Calculated properties

We ran PBEsol on a (11-20)-oriented surface of AsGa$_2$In$_2$N$_3$ (space group No. 160) (8.9 Å film) and found that its ionization energy is 4.7 eV.
We ran HSE06 on the (010) surface of MgZn2O3 (space group Pmn21) (9.6 Å film) and found that its ionization energy is 6.1 eV.